According to r2SCAN meta-GGA, a (10-1) slab of Ti₄CN (P2₁/c, monoclinic) has a surface energy of 2.83 J m-2.
At the r2SCAN meta-GGA level, a (201) slab of Cs₂Gd₄Cu₄S₉ (C2/m, monoclinic) shows a surface energy of 0.57 J m-2.